Simulation summary

## fluorinated anatase TiO2(101), with 5.2 terminal F and 5.2 bridging F per nm², after adsorbing 5.2 HF per nm², 1.16 nm² cell
r²SCAN+rVV10 results
remark: a rebuilt layer, which a real surface needn't reach; from a provisional projection
⟨ICOHP⟩ of intact O–Ti back bonds, before modification, surface O sites taking up 1 added H: -3.74 eV
back-bond strength as mean ICOHP after modification, intact O–Ti bonds of surface O bonded to 1 added H: -3.72 eV